Computed values

formula; case; theory; remark; result
rutile TiO2 with 1 Ti replaced by Zr in a supercell of 8 formula units; (110) film at -2% biaxial strain, space group Imm2, the ideal rutile cell's axes a ≤ b, single domain at 0 K and fixed strain; DFT-PBEsol; "the same calculation in r2SCAN+rVV10 missed its lab check; for one orientation of the dopants; the field probably drives it into or near another form; undoped rutile TiO2 comes out much too soft"; "cross-plane relative permittivity ε_r from the D–E chord between ±1 MV/cm 271; through-thickness polarization induced by a 1 MV/cm field (polarity with the weaker response) 21.49 μC cm⁻²; volumetric energy storage density (ESD) at 1 MV/cm across the film thickness in the stiffer bias polarity 12.27 J/cm³"
C-alloyed anatase TiO2 with 1 C on the Ti sublattice per 8 formula units; stress-free, space group P1, the ideal anatase cell's axes a ≤ b, single domain at 0 K and fixed strain; DFT-PBEsol; "the same calculation in r2SCAN+rVV10 missed its lab check; the cell is polar, so this may be a frozen ferroelectric's response"; "effective dielectric constant along the b axis over a ±1 MV/cm field range 44.5; polarisation response to a 1 MV/cm field along b, in the less polarisable sense 3.54 μC cm⁻²; energy storage density at 1 MV/cm along b, in the stiffer direction 1.72 J/cm³; field-induced polarization at 1 MV/cm along b in the softer sense 4.17 μC cm⁻²; charged energy density for a b-axis field of 1 MV/cm with the dielectrically softer polarity 2.12 J/cm³"
rutile cell of 8 TiO2 formula units with 1 Ti replaced with Al and 1 H inserted interstitially; lowest arrangement found, (110) film clamped to the lattice of IrO2, space group P1, the ideal rutile cell's axes a ≤ b, single domain at 0 K and fixed strain; DFT (LDA); "the same calculation in r2SCAN+rVV10 missed its lab check; the cell is polar, so this may be a frozen ferroelectric's response; undoped rutile TiO2 comes out much too soft"; "cross-plane relative permittivity ε_r from the D–E chord between ±1 MV/cm 75.5; through-thickness polarization induced by a 1 MV/cm field (polarity with the weaker response) 6.14 μC cm⁻²; volumetric energy storage density (ESD) at 1 MV/cm across the film thickness in the stiffer bias polarity 3.02 J/cm³"
perovskite modification of SrTiO3; (001) film clamped to the lattice of SrRuO3, space group P1, pseudocubic axes a ≤ b, single domain at 0 K and fixed strain; DFT (LDA); "the same calculation in r2SCAN+rVV10 missed its lab check; functionals disagree on how polar it is; the cell is polar, so this may be a frozen ferroelectric's response; its symmetry isn't settled; omits the quantum motion that keeps real SrTiO3 non-polar"; "cross-plane relative permittivity ε_r from the D–E chord between ±1 MV/cm 196; through-thickness polarization induced by a 1 MV/cm field (polarity with the weaker response) 16.19 μC cm⁻²; volumetric energy storage density (ESD) at 1 MV/cm across the film thickness in the stiffer bias polarity 5.86 J/cm³"
perovskite-type SrHfO3 in which barium replaces 4 of the strontium atoms in 8 formula units; one quasi-random cell, stress-free, space group Pmm2, pseudocubic axes a ≤ b ≤ c, single domain at 0 K and fixed strain; DFT (LDA); not checked against measurements; "large-signal ε_r (E ∥ a, ±1 MV/cm) 43.0; induced dipole moment per unit volume along a at 1 MV/cm 3.72 μC cm⁻²; dielectric energy density under a field of 1 MV/cm applied along a 1.85 J/cm³"
8-formula-unit anatase TiO2 cell containing 1 substitutional Ba_Ti and 2 interstitial H_i; lowest arrangement found, stress-free, space group Cm, the ideal anatase cell's axes a ≤ b, single domain at 0 K and fixed strain; r2SCAN+rVV10 with PBEsol's Born charges and ε∞; this method missed its lab check; "large-signal ε_r (E ∥ a, ±1 MV/cm) 46.8; induced dipole moment per unit volume along a at 1 MV/cm 4.05 μC cm⁻²; dielectric energy density under a field of 1 MV/cm applied along a 2.01 J/cm³"
rutile-type TiO2; (101) film strained 25% of the way to the lattice of WO2, space group P1, the ideal rutile cell's axes, single domain at 0 K and fixed strain; DFT-PBEsol; "the same calculation in r2SCAN+rVV10 missed its lab check; its symmetry isn't settled; undoped rutile TiO2 comes out much too soft"; "cross-plane relative permittivity ε_r from the D–E chord between ±1 MV/cm 409; through-thickness polarization induced by a 1 MV/cm field (polarity with the weaker response) 35.90 μC cm⁻²; volumetric energy storage density (ESD) at 1 MV/cm across the film thickness in the stiffer bias polarity 12.57 J/cm³"
SrHfO3 (perovskite, 8 f.u.) with Al-for-Hf substitution (×1) and interstitial H (×1); lowest arrangement found, stress-free, space group P1, pseudocubic axes a ≤ b ≤ c, single domain at 0 K and fixed strain; DFT (LDA); "not checked against measurements; the cell is polar, so this may be a frozen ferroelectric's response"; "dielectric constant along c between fields of ±1 MV/cm 33.2; induced dipole moment per unit volume at 1 MV/cm along +c or −c, whichever is dielectrically stiffer 2.85 μC cm⁻²; energy storage density at 1 MV/cm in the stiffer direction along the c axis 1.42 J/cm³; induced polarization at 1 MV/cm in the softer direction along the c axis 2.86 μC cm⁻²; W_st at 1 MV/cm (field along the softer of ±c) 1.43 J/cm³"
perovskite cell of 8 SrHfO3 units with co-substitution of 1 Hf by Sc and 1 O by F; lowest arrangement found, stress-free, space group P1, pseudocubic axes a ≤ b ≤ c, single domain at 0 K and fixed strain; r2SCAN+rVV10 with PBEsol's Born charges and ε∞; not checked against measurements; "effective dielectric constant along the b axis over a ±1 MV/cm field range 26.3; polarisation response to a 1 MV/cm field along b, in the less polarisable sense 2.23 μC cm⁻²; energy storage density at 1 MV/cm along b, in the stiffer direction 1.11 J/cm³; field-induced polarization at 1 MV/cm along b in the softer sense 2.25 μC cm⁻²; charged energy density for a b-axis field of 1 MV/cm with the dielectrically softer polarity 1.12 J/cm³"
Ruddlesden-Popper Sr4Ti3O10; (001) film at +3% biaxial strain, space group Aea2, the ideal Ruddlesden-Popper cell's axes a ≤ b, single domain at 0 K and fixed strain; DFT-PBEsol; "the same calculation in r2SCAN+rVV10 missed its lab check; the Ruddlesden-Popper cell can't hold tilts that may lower it; the cell is polar, so this may be a frozen ferroelectric's response"; "cross-plane relative permittivity ε_r from the D–E chord between ±1 MV/cm 27.0; out-of-plane polarization change ΔP_⊥ under an applied field of 1 MV/cm 2.30 μC cm⁻²; capacitive energy density at 1 MV/cm (E ⊥ film plane) 1.15 J/cm³"
MgO in the B1 (NaCl) phase; (001) film clamped to the lattice of VN, space group I4/mmm, pseudocubic axes a ≤ b, single domain at 0 K and fixed strain; DFT-PBEsol; "not checked against measurements; r2SCAN+rVV10 misses the rise in permittivity seen in real (Be,Mg)O films"; "cross-plane relative permittivity ε_r from the D–E chord between ±1 MV/cm 15.4; out-of-plane polarization change ΔP_⊥ under an applied field of 1 MV/cm 1.28 μC cm⁻²; capacitive energy density at 1 MV/cm (E ⊥ film plane) 0.64 J/cm³"
perovskite cell of 4 SrTiO3 units with co-substitution of 1 Ti by Nb and 1 O by N; lowest arrangement found, stress-free, space group P4, pseudocubic axes a ≤ b ≤ c, single domain at 0 K and fixed strain; DFT (LDA); "the same calculation in r2SCAN+rVV10 missed its lab check; functionals disagree on whether it's polar; the cell is polar, so this may be a frozen ferroelectric's response; omits the quantum motion that keeps real SrTiO3 non-polar"; "large-signal ε_r (E ∥ a, ±1 MV/cm) 158; induced dipole moment per unit volume along a at 1 MV/cm 13.87 μC cm⁻²; dielectric energy density under a field of 1 MV/cm applied along a 5.62 J/cm³"